Simulation summary

## MgZn<sub>7</sub>Se<sub>8</sub> (F-43m, no. 216), Au substituting for Zn, an ordered alloy, on the 4b site with 4 Se neighbours at a mean 2.47 Å
DFT-HSE06 results
nearest-neighbour Au–Se distance, charge state +1: 2.52 Å
off-centre displacement of the Au atom at charge +1: 0.11 Å
nearest-neighbour Au–Se distance, charge state 0: 2.55 Å
off-centre displacement of the Au atom at charge 0: 0.06 Å
nearest-neighbour Au–Se distance, charge state -1: 2.52 Å
off-centre displacement of the Au atom at charge -1: 0.10 Å

## 2H-molybdenum diselenide, Au substituting for Mo
DD-RSH-CAM results
remark: this charge state isn't settled
nearest-neighbour Au–Se distance, charge state -2: 2.45 Å
off-centre displacement of the Au atom at charge -2: 0.59 Å